{"formula": "clean Si0.75Ge0.25(001)-2×1, strained to the lattice of Si (−1.0%)", "case": "reaction B (adatom) + Si (top layer) → B (top layer) + Si (adatom) (an adatom's exchange into the top layer), 2.36 nm² cell", "xc": "RPBE//r2SCAN+rVV10", "remark": "not checked against measurements; one random arrangement of the alloy", "energy of the products relative to the reactants [eV]": -0.47, "reaction energy to the product at the most stable site found [eV]": -0.62}
{"formula": "W_4/θ-TaN(0001):NH (1 ML, on the next N sites)", "xc": "GGA-PBEsol", "remark": "an idealized termination; the same calculation in r2SCAN+rVV10 missed its lab check; reactions weren't searched for, so a lower one may exist", "energy difference E(surface bonds broken) − E(lowest intact form) [eV]": -4.39}
{"formula": "the reaction CCCCO* → CCC* + CO* on Mo(110)", "xc": "RPBE//rev-vdW-DF2", "forward barrier E_a,fwd, referenced to the adsorbed reactant [eV]": 0.50}
{"formula": "amorphous InGaZnO4 (cooled at 3 K/ps)", "case": "O atom (bonded to 2 Ga and 1 Zn; 2.65 Å from the defect) at an O vacancy (charge 0; the missing O was bonded to 2 In and 1 Ga; nearest metals Ga at 1.5 Å, In at 1.8 Å, In at 2.4 Å, Zn at 3.2 Å and Zn at 3.2 Å)", "xc": "r²SCAN", "remark": "such values missed their lab check; a learned potential made the glass", "¹⁷O C_Q [MHz]": 5.12, "EFG tensor asymmetry": 0.27}
{"formula": "freestanding (101)-oriented HfO2 thin film 8 cation layers thick, cut from the ferroelectric orthorhombic Pca2_1 phase", "case": "polar axis ∥ c, 3 O_ads (peroxide)/36 Å² on each face", "xc": "r2SCAN+rVV10", "remark": "not checked against measurements; includes the effect of the field from its faces' net charge; it may have no barrier to the lower form; only metastable", "slab energy in excess of the bulk crystal and free O2 at 0 K, divided by the total area of both surfaces [J/m2]": 2.663, "excess energy over the bulk monoclinic (P21/c) polymorph and free O2 molecules at 0 K [meV per cation]": 801.0, "reaction energy per O added to the bare film as a peroxide from O2 (negative if favourable) [eV]": 0.222, "E − E_min (E_min: lowest energy found for this film) [meV per cation]": 10}
{"formula": "gaseous Ru(acac)(CO)", "case": "name: (acetylacetonato)(carbonyl)ruthenium", "xc": "ωB97X-D3(BJ)", "stockholder (Hirshfeld) charge on Ru [e]": 0.37, "stockholder (Hirshfeld) charge of the coordinated acetylacetonate [e]": -0.23, "Hirshfeld partial charge on the carbonyl (CO) ligand [e]": -0.15, "unpaired spin population on ruthenium from Hirshfeld analysis": 1.01, "Hirshfeld spin population on the acetylacetonato ligand": 0.01, "Hirshfeld ρ_s(CO ligand)": -0.02}
{"formula": "the gas-phase dissociative ionization e⁻ + In(OAc)2 → In(OAc) + OAc⁺ (rearranged) + 2 e⁻", "xc": "PBE0-D3(BJ)//ωB97X-D3(BJ)", "remark": "not checked against measurements", "0 K thermochemical threshold energy [eV]": 9.86}
{"formula": "an isolated pair of neutral Si and La atoms", "case": "lowest electronic state found, relative to the separate atoms", "xc": "scalar-relativistic MP2", "remark": "not checked against measurements; less sure, as one determinant describes the pair poorly", "interatomic potential at 1.5 Å [eV]": 20.25, "interatomic potential at 1.6 Å [eV]": 12.54, "interatomic potential at 1.8 Å [eV]": 3.540}